Calculated properties

| compound | symmetry | system | method | remark | result | observed |
|---|---|---|---|---|---|---|
| WMo3O12 | Cm | sheet, 1 layer | PBE | doubtful | electron affinity 7.43 eV | - |
| Na<sub>3</sub>AsS<sub>4</sub> | P-42<sub>1</sub>c | (001) facet, 18.0 Å thick film | PBE | - | theoretical band gap 1.65 eV | - |
| ScAg<sub>2</sub>Al | Fm-3m | (110) facet, 9.2 Å thick film | PBEsol | - | surface energy 1.38 J/m² | - |
| PbSnO2 | P21/m | sheet, 1 layer | PBE | - | electron affinity 2.06 eV | - |
| wurtzite ZnS | P63mc | (10-10) surface, 9.8 Å film | PBE0@PBE | - | theoretical band gap 4.26 eV | bulk ZnS (2H, P63mc): band gap 3.91 eV (2 K, gap at Gamma) |
| rhombohedral MoS<sub>2</sub> | - | atomically thin sheet, 1L nanosheet | PBE | doubtful: it includes the strain energy of another functional's geometry | energy of formation -0.90 eV per atom | - |
| AlB2-type VB<sub>2</sub> | - | point defect Fe<sub>V</sub>, substituted fraction x = 1/8 | LDA | doubtful: it includes the strain energy of another functional's geometry | substitution energy 2.36 eV | - |
| Bi<sub>2</sub>S<sub>3</sub> | - | point defect Br<sub>S</sub> (3-fold site) in a sheet, substituted fraction x = 1/18 | r2SCAN | - | lattice constant a 4.071 Å; lattice constant b 9.490 Å; height between the outermost atoms 6.138 Å; mean distance from the doped site to its 3 nearest neighbours 3.086 Å; change in area per atom 3.068 % | - |